DFT results

Al (111) on top of Al-terminated γ-LiAlO2-structured LiAlO2 (101) / r²SCAN+rVV10 / interface spacing: 1.78 angstrom
K (110) on top of rock salt-structured HfC (110) / r²SCAN+rVV10 / interface spacing: 2.42 angstrom
Ir (001) on top of TiO2 (100) (rutile type) / r²SCAN+rVV10 / interface spacing: 1.57 angstrom
Pb (001) on top of rock salt-structured VC (110) / r²SCAN+rVV10 / interface spacing: 2.19 angstrom
Pt (111) on top of K2NiF4-structured Sr2TiO4 (001) / r²SCAN+rVV10 / interface spacing: 2.57 angstrom
V (110) on top of spinel-structured MgAl2O4 (001) / r²SCAN+rVV10 / interface spacing: 1.88 angstrom
Au (111) on top of bixbyite-structured Sc2O3 (110) / r²SCAN+rVV10 / interface spacing: 2.24 angstrom
Pt (111) on top of HfO2 (210) (polar orthorhombic hafnia type) / r²SCAN+rVV10 / interface spacing: 2.00 angstrom
Ag(001) on Li2O(110) (antifluorite structure) / r²SCAN+rVV10 / interface spacing: 2.36 angstrom
Ir (001) on top of ZrO2 (111) (baddeleyite type) / r²SCAN+rVV10 / interface spacing: 1.76 angstrom
Sb (0001) on top of rhombohedral oxyfluoride-structured YOF (0001) / r²SCAN+rVV10 / interface spacing: 3.06 angstrom
Cr(110) on Ga2O3(0001) (corundum structure) / r²SCAN+rVV10 / interface spacing: 1.90 angstrom
TiAl (101) on top of rhombohedral trifluoride-structured AlF3 (01−12) / r²SCAN+rVV10 / interface spacing: 1.60 angstrom
Pd (111) on top of cubic perovskite-structured KTaO3 (110) / r²SCAN+rVV10 / interface spacing: 1.92 angstrom
Mo (110) on top of orthorhombic perovskite-structured CaTiO3 (001) / r²SCAN+rVV10 / interface spacing: 1.44 angstrom
Cu (001) on top of rhombohedral trifluoride-structured AlF3 (11−20) / r²SCAN+rVV10 / interface spacing: 2.40 angstrom